* hexagonal Y2SnN [P63/mmc, no. 194]: LDA average DOS within approximately ±0.2 eV of the Fermi level 0.297 states/eV per atom
* michenerite (PdBiTe), (0 0 1) slab, 6.6 Å thick layer: r²SCAN average distance from each atom to its closest neighbor 2.685 Å, height difference between the highest and lowest nuclei in the film 5.835 Å, shortest interatomic distance 2.604 Å
* monoclinic AsTe2 [P21, no. 4], neutral V_Te defect (site 1 of 4), supercell size: 36 atoms: HSE12 (remark: doubtful) theoretical max. energy gap near EF 0.607 eV, theoretical ε(lowest unoccupied) − ε(highest occupied) 0.607 eV
* rhombohedral Hf4IrCo3 [R-3m, no. 166], neutral Co_Ir defect, supercell size: 32 atoms: r²SCAN (remark: doubtful: the result may have an error that comes from the set-up or the analysis) average outward movement of the atoms coordinating the defect site -0.021 Å
* MgPtPdAl [F-43m], (110) surface, 13.1 Å film: mBEEF work function 4.6 eV
* orthorhombic strontium trisulfide [Aea2, no. 41], (0 1 0) slab, 8.1 Å thick layer: HSE06 theoretical E_gap 2.6 eV
* tetragonal Sr2InAg4Ga3 [P-4m2, no. 115]: OFR2 average DOS within approximately ±0.4 eV of the Fermi level 0.504 states/eV per atom
* tetragonal Mg4ZnSn3 [P4/mmm, no. 123], (1 1 0) slab, 6.8 Å thick layer: rev-vdW-DF2 work function 4.2 eV